[CCSD(T)//ωB97X-D3(BJ)] gas-phase ligand-exchange reaction BBr3 + AlCl3 → BBr2Cl + AlBrCl2 (remark: not checked against measurements): molar reaction enthalpy ΔrH at T = 298 K = -7.5 kJ/mol
[r2SCAN-D4//ωB97X-D3(BJ)] gas-phase ligand-exchange reaction WCl6 + Si2H6 → WHCl5 + SiH3SiH2Cl (remark: not checked against measurements): molar reaction enthalpy ΔrH at T = 298 K = 17.4 kJ/mol
[ωB97M(2)//PBE0-D3(BJ)] the gas-phase reaction NiHF → Ni + HF (remark: not checked against measurements; a ground state's spin is unsure): ΔH(298 K) of reaction = 135.7 kJ/mol
[r2SCAN+rVV10//PBE0-D3(BJ)] gas-phase reaction SiCl3OCH(CH2N(CH3)2)(CH3) → CH3N(CH3)CH2C(CH3)O + SiHCl3 (remark: not checked against measurements): enthalpy change for the reaction at 298 K = 179.1 kJ/mol
[CCSD(T)//PBE0-D3(BJ)] the gas-phase reaction SiH3CH3 → SiH2CH3 + H (remark: not checked against measurements): enthalpy change for the reaction at 298 K = 387.6 kJ/mol
[ωB97M(2)//PBE0-D3(BJ)] the gas-phase reaction CoCp2 + H2 → CoCpH + CpH (remark: not checked against measurements; far from the other functionals; a ground state's spin is unsure): ΔH(298 K) of reaction = 287.4 kJ/mol
[PW6B95-D3(BJ)//ωB97X-D3(BJ)] gas-phase reaction HfI4 + B(OH)(OSiH3)2 → Hf(OB(OSiH3)2)I3 + HI, second reactant: a molecular model of boron's hydroxyl; surface modeled: silica (remark: not checked against measurements; the new group bends back onto the metal, which a surface may not allow): molar reaction enthalpy ΔrH at T = 298 K = -11.0 kJ/mol
[CCSD(T)//PBE0-D3(BJ)] the gas-phase reaction LaBr3 + NH3 → LaBr2(NH2) + HBr (remark: not checked against measurements): ΔH(298 K) of reaction = 119.5 kJ/mol
[ωB97M(2)//PBE0-D3(BJ)] the gas-phase reaction H2O2 → 2 OH (remark: not checked against measurements): enthalpy change for the reaction at 298 K = 207.3 kJ/mol
[CCSD(T)//PBE0-D3(BJ)] gas-phase reaction HfCl3(NHMe) → HfHCl3 + HN=CH2 (remark: not checked against measurements): ΔH(298 K) of reaction = 236.6 kJ/mol
[r2SCAN+rVV10//PBE0-D3(BJ)] gas-phase reaction Al(CH3CH(CH2)CH3)3 → Al(CH3CH(CH2)CH3)2 + CH3CH(CH2)CH3 (remark: not checked against measurements): enthalpy change for the reaction at 298 K = 302.7 kJ/mol
[ωB97M(2)//PBE0-D3(BJ)] gas-phase reaction Zn(OEt)2 + NH3 → Zn(NH2)(OEt) + EtOH (remark: not checked against measurements): ΔH(298 K) of reaction = 16.4 kJ/mol
[PBE0-D3(BJ)//ωB97X-D3(BJ)] gas-phase proton-transfer reaction SiCl(CH3)3 + HCl → SiCl2(CH3)2 + CH4: molar reaction enthalpy ΔrH at T = 298 K = -99.1 kJ/mol
[ωB97M(2)//PBE0-D3(BJ)] gas-phase reaction SiBr2(CH3)2 → SiBr(CH2)(CH3) + HBr (remark: not checked against measurements): enthalpy change for the reaction at 298 K = 326.5 kJ/mol
[CCSD(T)//ωB97X-D3(BJ)] gas-phase proton-transfer reaction SiF4 + HCl → SiClF3 + HF: molar reaction enthalpy ΔrH at T = 298 K = 60.2 kJ/mol
[PBE0-D3(BJ)] the gas-phase reaction GaCl2(StBu) → GaCl2(SH) + Me2C=CH2 (remark: not checked against measurements): ΔH(298 K) of reaction = 85.0 kJ/mol, reaction entropy change at 298 K, 1 bar = 190 J/(mol K)
[PBE0-D3(BJ)] gas-phase reaction Mg(iPr-amd)2 + HF → MgF(iPr-amd) + HiPr-amd, iPr-amd: N,N'-diisopropylacetamidinato (remark: not checked against measurements): ΔH(298 K) of reaction = -5.2 kJ/mol, reaction entropy change at 298 K, 1 bar = 63 J/(mol K)
[r2SCAN-D4//PBE0-D3(BJ)] gas-phase reaction Ge(NMe2)4 + H2O → Ge(NMe2)3(OH) + HNMe2 (remark: not checked against measurements): ΔH(298 K) of reaction = -26.1 kJ/mol
[r2SCAN-D4//ωB97X-D3(BJ)] gas-phase proton-transfer reaction ZnCl2 + N2H4 → Zn(NH2NH)Cl + HCl: molar reaction enthalpy ΔrH at T = 298 K = 108.6 kJ/mol
[CCSD(T)//PBE0-D3(BJ)] gas-phase reaction SbH2(OEt) → SbH3 + MeCHO (remark: not checked against measurements): ΔH(298 K) of reaction = 64.2 kJ/mol
[PBE0-D3(BJ)] gas-phase reaction BiI3 + H2O → BiI2(OH) + HI (remark: not checked against measurements): ΔH(298 K) of reaction = 105.7 kJ/mol, reaction entropy change at 298 K, 1 bar = 15 J/(mol K)
[r2SCAN-D4//PBE0-D3(BJ)] gas-phase reaction ZnF2 → ZnF + F: enthalpy change for the reaction at 298 K = 494.9 kJ/mol
[PBE0-D3(BJ)] gas-phase reaction Si(NEtMe)4 → Si(NHMe)(NEtMe)3 + C2H4 (remark: not checked against measurements): ΔH(298 K) of reaction = 94.7 kJ/mol, reaction entropy change at 298 K, 1 bar = 175 J/(mol K)
[r2SCAN-D4//PBE0-D3(BJ)] gas-phase reaction Ge(NEtMe)4 + NH3 → Ge(NH2)(NEtMe)3 + HNEtMe (remark: not checked against measurements): ΔH(298 K) of reaction = 6.8 kJ/mol
[PBE0-D3(BJ)] gas-phase reaction GaH3 + H2S → GaH2(SH) + H2 (remark: not checked against measurements): ΔH(298 K) of reaction = -85.8 kJ/mol, reaction entropy change at 298 K, 1 bar = -16 J/(mol K)
[RPBE//PBE0-D3(BJ)] the gas-phase reaction CH3C(CH3)2CH3 → CH3C(CH3)CH3 + CH3: enthalpy change for the reaction at 298 K = 303.1 kJ/mol
[PBE0-D3(BJ)//ωB97X-D3(BJ)] the gas-phase oxidative addition Ru(CO)3 + HI → RuHI(CO)3 (remark: the same calculation in ωB97M-V missed its lab check on transition metals' reaction enthalpies): molar reaction enthalpy ΔrH at T = 298 K = -238.6 kJ/mol
[r2SCAN-D4//PBE0-D3(BJ)] gas-phase reaction HfH4 + HF → HfH3F + H2: ΔH(298 K) of reaction = -257.5 kJ/mol
[r2SCAN+rVV10//PBE0-D3(BJ)] gas-phase reaction AlH2Cl → AlH2 + Cl (remark: not checked against measurements): enthalpy change for the reaction at 298 K = 494.7 kJ/mol
[ωB97M-V//PBE0-D3(BJ)] gas-phase reaction WBr4 + H2 → WHBr3 + HBr (remark: not checked against measurements): ΔH(298 K) of reaction = 99.6 kJ/mol, Gibbs free energy change of the reaction at 298 K and 1 bar = 86 kJ/mol, Gibbs free energy change of the reaction at 500 K and 1 bar = 76 kJ/mol, Gibbs free energy change of the reaction at 700 K and 1 bar = 65 kJ/mol
[ωB97M-V//PBE0-D3(BJ)] the gas-phase reaction MoO2I → MoOI + O (remark: not checked against measurements): enthalpy change for the reaction at 298 K = 588.1 kJ/mol
[optB88-vdW//PBE0-D3(BJ)] gas-phase reaction Al(C2H5)Br2 → Al(C2H5)Br + Br (remark: not checked against measurements): enthalpy change for the reaction at 298 K = 402.5 kJ/mol